Simulation summary

a mean-field microkinetic model on r2SCAN+rVV10//rev-vdW-DF2 (worse than guessing on published processes) run on thermal atomic layer deposition of Rh on Rh(111) using Rh(CH₂CHCH₂)₃, O₂ and CH₃OH, pulsed in that order, doses: 10 Pa for 2 s then 100 Pa for 10 s then 100 Pa for 10 s, with 5 s purges (remark: this model missed its lab check; depends on steps whose barriers are unknown; the model has no sink for the precursor's carbon, so any that stays limits growth; the slab's lower magnetic state isn't used) finished: lowest temperature of the ALD window (scanned from 50 to 400 °C) = 225 °C
a mean-field microkinetic model on r2SCAN+rVV10//rev-vdW-DF2 (worse than guessing on published processes) run on thermal ALD of Ru on Ru(0001) from Ru(cymene)(chd), then O2, then NH3, doses: 10 Pa for 2 s then 100 Pa for 10 s then 100 Pa for 10 s, with 5 s purges, chd: 1,3-cyclohexadiene, cymene: p-cymene (remark: this model missed its lab check; the model has no sink for the precursor's carbon, so any that stays limits growth) finished: lowest temperature of the ALD window (scanned from 50 to 400 °C) = 350 °C